Ca3InGa3 [C2/m] was studied in r2SCAN meta-GGA, where its E_f equals -0.5 eV per atom.
BaYCuSeS2 [Cmcm, no. 63] was studied in r2SCAN meta-GGA, where its E_f equals -1.9 eV per atom.
Within r2SCAN+U, MgMo2O2(PO4)2 [P-1, no. 2] is found to have an E_f of -2.4 eV per atom.
Within r2SCAN+rVV10, LaPS4 [P21/c, no. 14] is found to have an E_f of -1.3 eV per atom.